According to r²SCAN+rVV10, ZnBe$_{3}$Se$_{4}$ (Cm) has a bulk modulus B$_{0}$ of 77 GPa.

At the r²SCAN+rVV10 level, Al4Sb3As (P-43m) shows a bulk modulus B$_{0}$ of 61 GPa.

According to DFT-r2SCAN, Hf2NbOs4Ga (P4/mmm) has a bulk modulus B$_{0}$ of 253 GPa.

At the r²SCAN+U level, GdFe$_{15}$InSi$_{15}$O$_{48}$ (P1) shows a bulk modulus B$_{0}$ of 90 GPa.

At the DFT-PBEsol level, SrHf$_{20}$S$_{12}$ (P2/m) shows a bulk modulus B$_{0}$ of 117 GPa.

According to DFT-r2SCAN, RbBa2VO5 (I4/mcm) has a bulk modulus B$_{0}$ of 58 GPa.

At the DFT-r2SCAN level, Y$_{16}$PtSi$_{11}$ (P$\bar{4}$) shows a bulk modulus B$_{0}$ of 73 GPa.

According to DFT-r2SCAN, MnFe$_{14}$Ge (Cmmm) has a bulk modulus B$_{0}$ of 152 GPa.